HSE06 gives ordered Ba0.8Ca0.2Te (R-3m, No. 166) a calculated E_gap of 2.2 eV. HSE06 predicts that Ga2KF7 (Cmmm, No. 65) has a calculated E_gap of 6.5 eV.